First-principles data

At the rev-vdW-DF2 level, the reaction CHCHCCHCH* → CHCHCCHC* + H* on Si-terminated HfSi(210) (axes b < c < a) (remark: not checked against measurements) shows a reaction energy at infinite separation of the adsorbed species of 0.15 eV.
According to optB88-vdW//rev-vdW-DF2, dissociation of adsorbed N$_{2}$H$_{4}$ into 2 adsorbed NH$_{2}$ on Mo(110) at a Cl precoverage of 5.3 nm⁻² (lateral cell area: 1.12 nm²) (remark: not checked against measurements) has a reaction energy at infinite separation of the adsorbed species of -2.29 eV.
At the r²SCAN+rVV10//rev-vdW-DF2 level, the Ni(CH$_{3}$)Cl + H → NiCl + CH$_{4}$ reaction with all species adsorbed on Ni(111) (remark: this method puts whole depositions too far uphill) shows a reaction energy at infinite separation of the adsorbed species of 0.30 eV.
At the rev-vdW-DF2 level, the reaction cyclo[CH(SiH)CHCHCHCH]* → cyclo[CH(Si)CHCHCHCH]* + H* on Si-terminated Mo5Si3(110) (remark: not checked against measurements) shows a reaction energy at infinite separation of the adsorbed species of -0.21 eV.